Pb3Hg2Se2Te3 (#71)
functional: MACE-MPA-0 (machine-learned potential)
E_form: -0.27 eV/atom

Ag5Si (#189)
functional: mBEEF
E_form: 0.15 eV/atom